Computed values

With r²SCAN+D3(BJ), we obtain for C<sub>34</sub>H<sub>20</sub>F<sub>4</sub>O<sub>2</sub> (P-1) (pressurized to 1.5 GPa) (remark: doubtful) a hole effective mass m<sub>h</sub>* harmonically averaged over directions of 1.520 m_0.
Calculations on Al5SiS4 (I4/m) (at 4 GPa) with PET-MAD-S 1.6 (machine-learned potential) yield a volume per atom of 16.0 Å^3/atom.